Simulation summary

| Formula | Case | Method | Remark | Result |
|---|---|---|---|---|
| pyridine adsorbed on α-cristobalite SiO2(101) with 4.9 Si-CH3 per nm² | coverage 0.61 per nm², intact | ωB97M-V//r2SCAN+rVV10 | not checked against measurements | Ead (negative values indicate attraction to the surface) -0.39 eV |
| CH₃ adsorbed on the Rh(111) surface precovered with 6.0 × 10^14 CO/cm² | 1.01 nm² cell | r2SCAN+rVV10//rev-vdW-DF2 | the same calculation in rev-vdW-DF2 missed its lab check on clean surfaces; the slab's lower magnetic state isn't used | adsorption energy, with more negative values meaning stronger binding -2.05 eV; change in adsorbate binding energy from the clean surface (positive = weakened, negative = strengthened) 0.08 eV |
| EtNH2 adsorbed on Si(100)-(2×1), with one H on each dimer atom | coverage 0.85 per nm², intact | ωB97M-V//r2SCAN+rVV10 | not checked against measurements | Ead (negative values indicate attraction to the surface) -0.39 eV |
| SiMe4 adsorbed on amorphous InGaZnO4 with 6.9 OH per nm² | coverage 0.86 per nm², intact | rev-vdW-DF2//r2SCAN+rVV10 | not checked against measurements; one small patch, and a learned potential made the glass; the surface is metastable, as it has a lower form | Ead (negative values indicate attraction to the surface) -0.50 eV |
| TiBr₄ on β-Si₃N₄(0001) with surface coverages of 6.0 NH₂/nm² and 6.0 NH/nm² | coverage 0.67 per nm², intact | r2SCAN+rVV10 | not checked against measurements | Ead (negative values indicate attraction to the surface) -0.88 eV |
| SiClI₃ on Si-terminated h-MoSi₂(10-11) | - | r2SCAN+rVV10//rev-vdW-DF2 | the same calculation in rev-vdW-DF2 missed its lab check | adsorption energy, with more negative values meaning stronger binding -0.72 eV; E_f (vs. HCl(g), SiH₄(g), HI(g), H₂(g)) -3.58 eV |
| ZrCl₄ on amorphous HfO₂ with 6.7 OH/nm² | coverage 0.84 per nm², intact | HSE06-D3//r2SCAN+rVV10 | not checked against measurements; one small patch, and a learned potential made the glass; a bond of the surface opens | Ead (negative values indicate attraction to the surface) -2.93 eV |
| adsorbed SiF₄ on the O-terminated TiN(111) surface, where O fully occupies the next N layer and every third O carries one H | coverage 1.08 per nm², intact | r2SCAN+rVV10 | not checked against measurements; an idealized termination | Ead (negative values indicate attraction to the surface) -0.57 eV |
| cymene adsorbed on Ru(10-11) | cymene: p-cymene | optB88-vdW//rev-vdW-DF2 | the same calculation in rev-vdW-DF2 missed its lab check | adsorption energy, with more negative values meaning stronger binding -2.82 eV; formation energy ΔEf with respect to gaseous CH₄ and H₂ 5.72 eV |
| Ti(OMe)4 adsorbed on bare NiSi(010), in the setting Pnma, whose b is the shortest axis | coverage 0.89 per nm², intact | vdW-DF2 | not checked against measurements; partly dissociated, with a bond stretched by over 18%; the thin slab distorts; counts from the monomer, though the vapour can be largely dimers; the surface is metastable, as it has a lower form | Ead (negative values indicate attraction to the surface) -1.71 eV |
| N₂ on OH-terminated hexagonal La₂O₃(0001) with 10.0 OH per square nanometre | coverage 0.83 per nm², intact | r2SCAN+rVV10 | not checked against measurements; one of several forms of this termination; the surface is metastable, as it has a lower form | Ead (negative values indicate attraction to the surface) -0.22 eV |
| atomic F adsorbed on bare bixbyite In2O3(111) | coverage 0.56 per nm² | ωB97M-V//r2SCAN+rVV10 | not checked against measurements | Ead (negative values indicate attraction to the surface) -2.68 eV; ΔE_ads relative to ½ F₂(g) -1.87 eV |
| HF adsorbed on Si-terminated PtSi(011) (axes b < a < c) | - | rev-vdW-DF2 | this method missed its lab check | adsorption energy, with more negative values meaning stronger binding -0.23 eV |
| SiH₃I* on Si-terminated IrSi(011) (setting with b < a < c) | - | RPBE//rev-vdW-DF2 | the same calculation in rev-vdW-DF2 missed its lab check; some starts fell apart, so it may be short-lived | adsorption energy, with more negative values meaning stronger binding 0.18 eV; formation energy (gas-phase references: SiH₄, HI, H₂) -0.44 eV |
| WF₆ adsorbed on germanium (100)-(2×1) terminated with one Cl per dimer atom | coverage 0.78 per nm², intact | rev-vdW-DF2//r2SCAN+rVV10 | not checked against measurements | Ead (negative values indicate attraction to the surface) -0.18 eV |
| CH₃NH₂* on Ir(111) | - | rev-vdW-DF2 | this method missed its lab check | adsorption energy, with more negative values meaning stronger binding -1.53 eV; formation energy (gas-phase references: CH₄, NH₃, H₂) -0.49 eV |
| GaMe3 adsorbed on 4H-SiC(0001), with one OH on each top Si atom | coverage 1.02 per nm², intact | ωB97M-V//r2SCAN+rVV10 | not checked against measurements; an idealized termination | Ead (negative values indicate attraction to the surface) -0.61 eV |
| Cu(111) with adsorbed cyclo-CHCHCHCHCHCHCHCH | - | r2SCAN+rVV10//rev-vdW-DF2 | the same calculation in rev-vdW-DF2 missed its lab check | adsorption energy, with more negative values meaning stronger binding -2.54 eV; formation energy ΔEf with respect to gaseous CH₄ and H₂ 9.36 eV |
| AlMe2Cl adsorbed on GaN(0001), with H on three in four of the top Ga atoms | coverage 0.95 per nm², intact | r2SCAN+rVV10 | not checked against measurements; the slab has an unscreened polarization field; counts from the monomer, though the vapour can be largely dimers; a bond of the surface opens | Ead (negative values indicate attraction to the surface) -1.94 eV |
| H₂O on bare CoSi₂(111) terminated by a Si-Co-Si trilayer | coverage 0.91 per nm², intact | rev-vdW-DF2 | not checked against measurements | Ead (negative values indicate attraction to the surface) -0.36 eV |
| Hf(OiPr)4 adsorbed on hydroxylated anatase TiO2(001), with 4.7 terminal OH per nm² | coverage 0.39 per nm², intact | r2SCAN+rVV10 | not checked against measurements; distant slab atoms move, so it may depend on the cell's size; the real surface's reconstruction is left out; counts from the monomer, though the vapour can be largely dimers | Ead (negative values indicate attraction to the surface) -2.94 eV |
| HfCl₄ bound to hydroxylated monoclinic ZrO₂(-111), areal density of bridging OH 4.5/nm² | coverage 0.75 per nm², intact | ωB97M-V//r2SCAN+rVV10 | not checked against measurements; a bond of the surface opens | Ead (negative values indicate attraction to the surface) -3.70 eV |
| TiCl4 adsorbed on bare tetragonal SrTiO3(001), TiO2-ended | coverage 0.83 per nm², intact | RPBE-D3//r2SCAN+rVV10 | not checked against measurements; partly dissociated, with a bond stretched by over 18%; the real surface's reconstruction is left out; at best metastable, as a reacted form is lower in r2SCAN+rVV10; a bond of the surface opens | Ead (negative values indicate attraction to the surface) -2.73 eV |
| HI adsorbed on the clean α-Al₂O₃(0001) surface | coverage 0.73 per nm², intact | rev-vdW-DF2//r2SCAN+rVV10 | not checked against measurements; at best metastable, as a reacted form is lower in r2SCAN+rVV10 | Ead (negative values indicate attraction to the surface) -0.50 eV |